First-principles data

With r²SCAN, we obtain for Bi2Ta4Ti2HfNa [P4/mmm] a modulus of rigidity of 33 GPa and a Young modulus of 86 GPa.